First-principles data

Calculations on the reaction AcOH → OAc* + H* (by O-H scission, opening one of the surface's Si-Si bonds; AcOH = acetic acid) on H/Si(100)-(2×1) at one H per dimer atom (1.18 nm² cell) with rev-vdW-DF2//r2SCAN+rVV10 (remark: r2SCAN+rVV10 missed its lab check on barriers) yield a ΔE‡ (from the adsorbed state) of 1.40 eV and a TS energy relative to separated reactants of 1.08 eV.

With r2SCAN+rVV10, we obtain for the reaction PhCOOH → C7H5O2* + H* (by O-H scission, opening one of the surface's Si-O bonds; PhCOOH = benzoic acid) on SiOCH, modeled as methylated amorphous SiO2 with 2.8 Si-CH3 and 1.4 OH per nm² (1.45 nm² cell) (remark: this method missed its lab check on barriers; one patch of a glass that a learned potential made; the slab may have a lower form) a ΔE‡ (from the adsorbed state) of 1.66 eV and a TS energy relative to separated reactants of 0.76 eV.